Calculated properties

With PET-OMat-S (machine-learned potential), we obtain for SrCa3Ru4P4 (space group I4mm) (remark: doubtful: the cell and its end members may not have kept one structure) an alloy formation enthalpy from the P4/nmm parent compounds SrRuP and CaRuP of -6.551 meV per atom.